When an O monovacancy near the interface of Al2O3-capped, As-terminated GaAs(001) (4.7 Å into the amorphous Al2O3 from interface 1, the upper As-terminated (001) face of GaAs against Al2O3, at a site bonded to 2 Al, Fermi level at the VBM of GaAs, against O2 molecules) is calculated with r²SCAN (remark: one site in one model; not checked against measurements), the formation energy (charge +1) is 6.70 eV and the formation energy (charge 0) is 5.53 eV.

When an O atom (bonded to 3 In at 2.05 to 2.22 Å) in amorphous InGaO_x (In/Ga = 3/1) (pristine, quenched model 8) is calculated with LAK on r2SCAN geometries (remark: such values missed their lab check; a learned potential made the glass), the quadrupole coupling C_Q of ¹⁷O is 4.58 MHz.

When H2O + Al(OH)2(NHAlF2(H2O))(H2O) → Al(OH)2(NH2)(H2O) + AlF2(OH)(H2O) in aqueous solution (undissociated solutes at 1 mol L⁻¹ in pure water, no explicit solvent molecules) is calculated with DLPNO-CCSD(T)/CBS//B3LYP-D4 plus ωB97M-V/SMD solvation (remark: checked against only a few measurements), the Gibbs energy of reaction at 25 °C is -34.5 kJ/mol.

We ran DD-PBE0 on HSE06 geometries on the Ge_{Si}-B_{C} complex in 4H-silicon carbide (4H polytype, charge +1, spin 1, on the hexagonal site of Si and the quasi-cubic site of C, about C1 symmetry, nucleus: C with 3 Si at 1.88 to 1.89 Å and 1 Ge at 1.96 Å, 3.18 Å from the atom with the most spin) (remark: the ground state is unsure) and found that its isotropic ¹³C hyperfine coupling a is 4.73 MHz, its axial ¹³C hyperfine coupling b (A∥ = a + 2b) is 5.25 MHz and its net spin on the atom (in its Voronoi cell) is 0.115 electrons.

We ran binary-encounter-Bethe (BEB) theory on G0W0 levels//ωB97X-D3(BJ) on gaseous ZnMe(iPr) (name: isopropyl(methyl)zinc) (remark: not checked against measurements) and found that its total electron-impact ionization cross section at 10 eV is 0.212 Å², its total electron-impact ionization cross section at 12 eV is 0.689 Å², its total electron-impact ionization cross section at 15 eV is 2.30 Å², its total electron-impact ionization cross section at 20 eV is 5.70 Å², its total electron-impact ionization cross section at 30 eV is 10.6 Å² and its total electron-impact ionization cross section at 50 eV is 14.6 Å².

When a surface Ti atom (bonded to 5 O, and to Cl of the adsorbate; 1.6 Å below the adsorbate-free surface's top heavy atom; one of 2 alike) beside intact adsorbed Si(nPr)Cl3 on anatase TiO2(001) hydroxylated to 4.7 terminal OH groups/nm² (adsorbed at an areal density of 0.78/nm²) is calculated with HSE06 ΔSCF on r2SCAN+rVV10 geometries (remark: its lab check passed, but had no case like this; the real surface's full reconstruction is left out; less sure for a transition metal in a compound), the core-level Ti 2p3/2 binding-energy shift (relative to the substrate's own line) is -0.11 eV.

We ran r2SCAN-D4/SMD//B3LYP-D4 on the aqueous-phase hydrolysis of the Al-As linkage by water in the Al(OH)2(H2O)-AsH2 cluster representing AlAs (neat H₂O, hydrolytic route, 3 added explicit H₂O) (remark: this method missed its lab check; in ωB97M-V/SMD it lies below a neighboring minimum, so is no barrier from that side; includes the metal's uptake of water; the metal may hold too few waters) and found that its Gibbs energy of the second transition state relative to the separated reactants (H transfer, 25 °C) is -17.7 kJ/mol.

When a Ta atom (bonded to 5 N, and to N of the surface) of intact adsorbed Ta(NMe2)5 on clean, distorted cubic TaN(100) surface (adsorbed at an areal density of 0.65/nm²) is calculated with r2SCAN ΔSCF on r2SCAN+rVV10 geometries (remark: not checked against measurements; the thin slab distorts; the surface is metastable, as it has a lower form; partly dissociated, with a bond stretched by over 18%; the slab is probably too thin, so it may be 0.4 eV off; less sure for a transition metal in a compound), the core-level Ta 4f7/2 binding-energy shift (relative to Ta bonded to 5 N in gaseous Ta(NMe2)5, after adding the adsorbate-free surface's work function) is -1.53 eV, the initial-state part of the Ta 4f7/2 shift (relative to Ta bonded to 5 N in gaseous Ta(NMe2)5, after adding the adsorbate-free surface's work function) is 1.20 eV and the final-state (screening) part of the Ta 4f7/2 shift (relative to Ta bonded to 5 N in gaseous Ta(NMe2)5, after adding the adsorbate-free surface's work function) is -2.73 eV.

We ran GGA-PBEsol on a single Mg adatom at a close-packed step of W(110) (remark: the same calculation in r2SCAN+rVV10 missed its lab check on metal adatoms) and found that its adsorption energy at the step's foot, from the free atom (negative if bound) is -2.872 eV.

We ran CCSD(T)//ωB97X-D3(BJ) on vapor-phase NbF5(PH3) splitting into neutral NbF5 and PH3 fragments (remark: not checked against measurements) and found that its bond dissociation energy at 0 K is 0.52 eV.

We ran r2SCAN with semicore states on an O atom (bonded to 3 In and 1 Zn at 2.04 to 2.21 Å) in amorphous In-Ga-Zn oxide (In:Ga:Zn = 5:1:3) (defect-free, quenched sample 5) (remark: such values missed their lab check; a learned potential made the glass) and found that its quadrupole coupling C_Q of ¹⁷O is 2.13 MHz.

We ran RPBE on B diffusing along the (11-21)[1-100] STGB of hcp Ru (remark: the same calculation in r2SCAN missed its lab check) and found that its segregation energy from its most stable site in bulk Ru (negative if bound) is -0.32 eV.

When crystalline InGaZnO4 (R3m) at a substitutional Br doping level of 3.1×10²¹/cm³ (O-site fraction 6.25%) (Ga/Zn layer-ordered crystal, charge-neutral dopants repeated periodically, Ga_1Zn_3-coordinated site of symmetry 3m, cell at the pristine-host r2SCAN lattice, spin-orbit omitted) is calculated with HSE06 on r2SCAN geometries (remark: not checked against measurements; the structure may be peculiar to so small a cell), the Fermi level above the conduction band edge (undoped host with as many electrons in jellium) is 2.116 eV.

We ran GGA-PBEsol on Cu_6 cluster on the clean IrO2(110) surface (unreacted with the surface) (remark: the same calculation in r2SCAN+rVV10 missed its lab check; the thin slab distorts) and found that its energy of the heaped or upright form less the flat-lying form is 0.47 eV.

We ran r²SCAN on the point defect Al_{i} in wurtzite aluminum nitride (total magnetization (μB): 0 for q = +1, 1 for q = 0) (remark: such barriers missed their lab check, and real ones can be far lower) and found that its classical capture barrier from the configuration-coordinate curves (electron capture at charge +1) is 0.07 eV.

We ran GGA-PBEsol on wurtzite AlN co-doped with Zn (8.33% of cation sites) and Hf (8.33% of cation sites) ((0001) film, εxx = εyy = -3%, single SQS cell (Al40Zn4Hf4N48), lowest unconstrained switching pathway found, 48 f.u. switched) (remark: not checked against measurements) and found that its switching barrier is 95.3 meV per formula unit.